| Crystal | Space group | Case | Functional | Result |
|---|---|---|---|---|
| MgCd2ZnO4 | C2/m | Cu substituting for Cd, 1 in 8 | r2SCAN meta-GGA | lattice constant a 10.58 Å; lattice constant b 3.145 Å; lattice constant c 5.415 Å; mean distance from the doped site to its 6 nearest neighbours 2.207 Å; change in volume per atom -1.423 % |
| Cu$_2$SiTe$_4$ | I$\bar{4}$2m, #121 | I$_{Te}$, dopant: I, 3.12% | r2SCAN meta-GGA | lattice constant a 5.950 Å; lattice constant c 11.03 Å; mean distance from the doped site to its 3 nearest neighbours 2.649 Å; change in volume per atom 0.641 % |